Calculated properties

r²SCAN+rVV10 gives Tl3In3GeBr8 (R-3m) an electrons per atom (filled shells, Tl 6s) of 2.0, a band centre from the valence band top (filled shells, Tl 6s) of -4.36 eV, an electrons per atom (filled shells, Tl 6p) of 0.8, an electrons per atom (filled shells, In 5s) of 1.9, a band centre from the valence band top (filled shells, In 5s) of -2.59 eV and an electrons per atom (filled shells, In 5p) of 0.8.
r²SCAN+rVV10 gives Na2In2GeS6 (Cc) an electrons per atom (filled shells, In 5s) of 0.9, a band centre from the valence band top (filled shells, In 5s) of -5.68 eV, an electrons per atom (filled shells, In 5p) of 1.5, an electrons per atom (filled shells, Ge 4s) of 1.2, a band centre from the valence band top (filled shells, Ge 4s) of -9.41 eV and an electrons per atom (filled shells, Ge 4p) of 2.2.
r²SCAN+rVV10 predicts that Br2Cl4SeTl2 (I4/m, #87) has an electrons per atom (filled shells, Cl 3p) of 5.3 and a band centre from the valence band top (filled shells, Cl 3p) of -1.88 eV.
DFT-r2SCAN gives Hf2CoCuGe2 (hafnium cobalt copper germanide) (P3m1, #156) an electrons per atom (filled shells, Hf 5d) of 3.2, a band centre from the Fermi level (filled shells, Hf 5d) of -3.25 eV, an electrons per atom (filled shells, Co 3d) of 8.0, a band centre from the Fermi level (filled shells, Co 3d) of -2.15 eV, an electrons per atom (filled shells, Cu 3d) of 9.7 and a band centre from the Fermi level (filled shells, Cu 3d) of -4.41 eV.
DFT-r2SCAN predicts that Y8C3OS3 (R-3m) has an electrons per atom (filled shells, S 3p) of 4.7 and a band centre from the Fermi level (filled shells, S 3p) of -4.78 eV.
DFT-r2SCAN predicts that C2SSc6 (P-31m, #162) has an electrons per atom (filled shells, Sc 3d) of 1.8, a band centre from the Fermi level (filled shells, Sc 3d) of -1.93 eV, an electrons per atom (filled shells, C 2p) of 3.5, a band centre from the Fermi level (filled shells, C 2p) of -2.46 eV, an electrons per atom (filled shells, S 3p) of 4.7 and a band centre from the Fermi level (filled shells, S 3p) of -5.35 eV.
r²SCAN+rVV10 gives K3AuS13 (P2/c) an electrons per atom (filled shells, K 3p) of 6.0, a band centre from the valence band top (filled shells, K 3p) of -13.23 eV, an electrons per atom (filled shells, Au 5d) of 9.3, a band centre from the valence band top (filled shells, Au 5d) of -4.71 eV, an electrons per atom (filled shells, S 3p) of 4.3 and a band centre from the valence band top (filled shells, S 3p) of -3.48 eV.
r²SCAN+rVV10 gives Bi2TeSI2 (Pm) an electrons per atom (filled shells, Bi 6s) of 2.0, a band centre from the valence band top (filled shells, Bi 6s) of -10.13 eV, an electrons per atom (filled shells, Bi 6p) of 2.4, an electrons per atom (filled shells, Te 5s) of 1.9, a band centre from the valence band top (filled shells, Te 5s) of -10.03 eV and an electrons per atom (filled shells, Te 5p) of 4.3.
DFT-r2SCAN predicts that intermetallic Sc3NiIn (P6_3/mmc, #194) has an electrons per atom (filled shells, In 5p) of 2.9 and a band centre from the Fermi level (filled shells, In 5p) of -1.82 eV.
DFT-r2SCAN gives Zr3VSe6 (zirconium vanadium selenide) (R-3, #148) an electrons per atom (filled shells, Zr 4d) of 2.9, an electrons per atom (filled shells, V 3d) of 3.8, a band centre from the Fermi level (filled shells, V 3d) of -1.94 eV, an electrons per atom (filled shells, Se 4p) of 4.6 and a band centre from the Fermi level (filled shells, Se 4p) of -3.90 eV.
r²SCAN+U predicts that Sr3Co2WO9 (C2/m) has an electrons per atom (filled shells, Co 3d) of 6.8, a band centre from the valence band top (filled shells, Co 3d) of -4.79 eV, an electrons per atom (filled shells, W 5d) of 3.0, a band centre from the valence band top (filled shells, W 5d) of -4.97 eV, an electrons per atom (filled shells, O 2p) of 5.1 and a band centre from the valence band top (filled shells, O 2p) of -2.72 eV.
DFT-r2SCAN gives intermetallic Ba5Ag4In (P4/mmm, #123) an electrons per atom (filled shells, In 5p) of 2.8 and a band centre from the Fermi level (filled shells, In 5p) of -0.91 eV.
r²SCAN+rVV10 gives NiCoMnSe3 (nickel cobalt manganese selenide) (P2_1/m, #11) an electrons per atom (filled shells, Ni 3d) of 8.8, a band centre from the Fermi level (filled shells, Ni 3d) of -2.28 eV, an electrons per atom (filled shells, Co 3d) of 7.7, a band centre from the Fermi level (filled shells, Co 3d) of -2.52 eV, an electrons per atom (filled shells, Mn 3d) of 5.5 and a band centre from the Fermi level (filled shells, Mn 3d) of -3.19 eV.
DFT-r2SCAN predicts that intermetallic Mg6Rh5Ag (Cmmm, #65) has an electrons per atom (filled shells, Rh 4d) of 8.9, a band centre from the Fermi level (filled shells, Rh 4d) of -1.71 eV, an electrons per atom (filled shells, Ag 4d) of 9.9 and a band centre from the Fermi level (filled shells, Ag 4d) of -5.34 eV.
DFT-r2SCAN predicts that intermetallic Y2PdSn (Amm2, #38) has an electrons per atom (filled shells, Sn 5p) of 3.2 and a band centre from the Fermi level (filled shells, Sn 5p) of -2.16 eV.
DFT-r2SCAN gives intermetallic La6Co13Tl (I4/mcm, #140) an electrons per atom (filled shells, Tl 6s) of 1.3, a band centre from the Fermi level (filled shells, Tl 6s) of -6.57 eV, an electrons per atom (filled shells, Tl 6p) of 2.3 and a band centre from the Fermi level (filled shells, Tl 6p) of -1.02 eV.